Computed values

DFT (PBEsol) predicts that rutile-phase TiO2 containing 2 P in place of Ti and 2 N in place of O per 8 formula units (lowest arrangement found, stress-free, space group C2, the ideal rutile cell's axes a ≤ b) (remark: the same calculation in r2SCAN+rVV10 missed its lab check; the rutile cell is partly reconstructed; undoped rutile TiO2 comes out much too soft) has a soft-mode wavenumber along a of 320 cm^-1, an ω_soft (E ∥ b) of 320 cm^-1, a soft-mode frequency ωs in the c direction of 122 cm^-1, a soft-mode fraction of the ionic dielectric tensor component ε_ion,aa of 0.21, a b-axis soft-mode contribution normalized to the b-axis ionic dielectric constant of 0.21 and a soft-mode fraction of the ionic dielectric constant along c of 0.21.
r2SCAN meta-GGA gives an O vacancy with added H near the interface of amorphous HfO2 on amorphous InGaZn4O7 (5.4 Å into the amorphous HfO2 from interface 1) (remark: one site in one model; the passivant doesn't stay bonded at the defect; the defect moves or rebonds away from this site; this method missed its lab check) an oxygen-hydrogen bond length, charge state +3 of 0.973 angstrom, a harmonic O-H stretch frequency at charge +3 of 3625 cm^-1, an anharmonic oxygen-hydrogen stretching wavenumber, charge +3 of 3433 cm^-1, a harmonic ν̃(O–D) for defect charge +3 of 2639 cm^-1 and an O-D stretch frequency including anharmonicity, defect charge +3 of 2537 cm^-1.
r²SCAN+rVV10 gives RuCpEt(CO)2 adsorbed on amorphous Si2N2O with 1.7 NH2, 3.4 OH and 3.4 NH per nm² (coverage 0.85 per nm², intact) (remark: one small patch, and a learned potential made the glass; the surface is metastable, as it has a lower form) a minimum nonbonded Ru(ads)···H(surf) distance of 2.82 angstrom, a largest change in d(Ru–C) from the free to the adsorbed molecule of -0.022 angstrom and a largest C-C bond length change, adsorbed minus free molecule of 0.022 angstrom.
optB88-vdW//rev-vdW-DF2 predicts that AlH3(N(CH3)3) adsorbed on Al/Ni-terminated NiAl(110) precovered with 1.8 (Cp) per nm² (1.64 nm² cell) (remark: the same calculation in rev-vdW-DF2 missed its lab check on clean surfaces) has a surface binding energy of the adsorbate, Eb (negative if bound) of -1.79 eV.